With optB88-vdW//rev-vdW-DF2, we obtain for Ni(dmap)2 adsorbed on Al/Ni-terminated NiAl(110) precovered with 7.3 CH3 per nm² (1.64 nm² cell, dmap: 1-dimethylamino-2-propoxide) (remark: the same calculation in rev-vdW-DF2 missed its lab check on clean surfaces; it binds differently on the clean surface) a change in adsorption energy relative to the clean surface (positive = weaker binding) of 1.26 eV.
Calculations on the reaction MoH2Cp2* + H* → MoH2(Cp)* + CpH* on Mo/N-terminated β-Mo2N(001) with harmonic transition-state theory on optB88-vdW//rev-vdW-DF2 (remark: the same calculation in rev-vdW-DF2 missed its lab check on barriers; an adsorbate's ring lies on the surface, and has nearly left its metal; the saddle is only one stage's, and another may be higher; DFT didn't follow the whole path) yield a log10 of the forward rate constant in s⁻¹ at 200 °C, per site at unit coverages of -2.8, a log10 of the forward rate constant in s⁻¹ at 300 °C, per site at unit coverages of 0.0 and a log10 of the forward rate constant in s⁻¹ at 400 °C, per site at unit coverages of 2.0.